Computed values

1. MgO2Zn (space group Ima2): rigid-ion Morse (force field) energy relative to the ordered Cmmm structure 0.644 meV atom⁻¹